Computed values

When Pb₂Zn₂Se₃Te (#6) is calculated with PBEsol, the calculated Eg is 0.6 eV. We ran rev-vdW-DF2 on Zr₂SeTe₃ (#156) (under 6 GPa) and found that its calculated Eg is 0.0 eV.